Crystal, Space group, Method, Elastic shear modulus [GPa], Young's modulus (Y) [GPa]
cobalt distannide, "C2/m, monoclinic", r²SCAN, 47, 120
Gd11InAl20O48, "F222, orthorhombic", r²SCAN, 107, 268
Ti3Ir3Al2, "R3m, rhombohedral", GGA-PBEsol, 104, 268
Cu4Ag, P4/nmm, r²SCAN, 32, 90